Compound; Space group; Case; Theory; Remark; M_tot per cell [μ_B]; Maximum site-projected spin moment [μ_B]
Ca2Ta2O7; C2/m; Zr substituting for Ta, 1 in 6; HLE17; -; 0.998; 0.431
chalcopyrite cadmium silicon arsenide; -; Y-for-Cd substitution (Y_Cd), on 1 of 8 sublattice sites; r2SCAN+D3(BJ); doubtful: the moment doesn't fit the electron count, so bands are partly filled on this k-mesh; 0.826; 0.135
Sc2TiVO6; R3; Hf substituting for Sc (site 2 of 2), 12.5% Hf; HLE16; not the ground state; 13; 2.689
BaSnF6; Fm-3m; neutral Cu interstitial, 32-atom cell; r2SCAN+rVV10; -; 1; 0.310